Simulation summary

According to harmonic transition-state theory on optB88-vdW//rev-vdW-DF2, the reaction AlCpCl2* → AlCl2* + (Cp)* on Al/Ni-terminated NiAl(110) (remark: the same calculation in rev-vdW-DF2 missed its lab check on barriers) has a log₁₀ of the forward rate constant k$_{f}$ (s⁻¹) at 200 °C of 7.4, a log₁₀ of the forward rate constant k$_{f}$ (s⁻¹) at 300 °C of 8.2, a log₁₀ of the forward rate constant k$_{f}$ (s⁻¹) at 400 °C of 8.7, a log10(k$_{rev}$/s⁻¹) at 300 °C, per site at unit coverages of 10.2 and a log10 of the reactive uptake coefficient per gas-surface collision at T = 300 °C of 0.0.
At the harmonic transition-state theory on RPBE//rev-vdW-DF2 level, the reaction HI* + Cl* → HCl* + I* on Co(0001) shows a base-10 logarithm of the per-site forward rate constant in s⁻¹ at 200 °C and unit coverages of 11.9, a base-10 logarithm of the per-site forward rate constant in s⁻¹ at 300 °C and unit coverages of 11.9, a base-10 logarithm of the per-site forward rate constant in s⁻¹ at 400 °C and unit coverages of 12.0 and a log10(k$_{rev}$/s⁻¹) at 300 °C, per site at unit coverages of 7.1.